1. ordered In0.75Al0.25As (#215), Pd substitutional on Al, an ordered alloy: hybrid DFT (HSE06) r_min(Pd–As), charge state q = +1 2.42 angstrom, off-centre displacement of the Pd atom at charge +1 0.24 angstrom, r_min(Pd–As), charge state q = -1 2.46 angstrom, off-centre displacement of the Pd atom at charge -1 0.16 angstrom